Simulation summary

With r2SCAN, we obtain for the (0001) surface of SrNiH3 (P63/mmc) (no spin) an electron work function of 1.87 eV. Calculations on the (10-10) facet of manganese tetraboride (MnB4) (P63/mmc) with r2SCAN yield an electron work function of 4.87 eV. Calculations on the Hf3Ge(111) surface (P42/n) with r2SCAN yield an electron work function of 3.99 eV. Calculations on the NaMgN(11-20) surface (R3m) with r²SCAN+rVV10 yield an electron work function of 3.33 eV. Calculations on the orthorhombic BaNi2P4(211) surface (non-spin-polarized) with r2SCAN yield an electron work function of 3.88 eV. Calculations on the (10-12) facet of tin ditelluride (SnTe2) (P-3m1) with r²SCAN+rVV10 yield an electron work function of 4.93 eV. Calculations on the (10-14) surface of ReB3 (P63/mmc) with r2SCAN yield an electron work function of 5.27 eV. Calculations on the Ir2Sn3(01-11) surface (P-3m1) with r2SCAN yield an electron work function of 4.42 eV. With r2SCAN, we obtain for the (111) surface of AcPb3 (Pm-3m) an electron work function of 3.38 eV. With LDA, we obtain for the Mg2RhIrIn2(110) surface (P42/nnm) an electron work function of 3.91 eV. Calculations on the (01-18) surface of Sc3B4O (R-3m) with r2SCAN yield an electron work function of 3.34 eV. Calculations on the CsAu2(015) surface (Immm) with r²SCAN+rVV10 yield an electron work function of 2.85 eV.